| compound | space group | system | theory | remark | A_iso(⁶⁹Ga) [MHz] | ⁶⁹Ga anisotropic hyperfine parameter b (A∥ = a + 2b) [MHz] |
|---|---|---|---|---|---|---|
| wurtzite GaN | P63mc, no. 186 | gallium vacancy paired with oxygen on the nitrogen site, charge +1, spin 3/2, about Cs symmetry, nucleus: Ga with 4 N at 1.93 to 1.95 Å, 1.93 Å from the atom with the most spin | PBEsol on HSE06 geometries | a state with opposed spins is lower; the ground state is unsure; the isotropic part lacks core polarization | -29.0 | 0.60 |